When the (10-16)[1-210] symmetric tilt grain boundary in hcp Zr is calculated with LAK + Landauer transport (remark: the same calculation in r2SCAN missed its lab check; the boundary changed form in its last relaxation), the RA is 2.67 fΩ m², the electron reflection coefficient R (mean) is 59.8 % and the Landauer conductance per unit area is 0.2237 ×10¹⁵ S/m².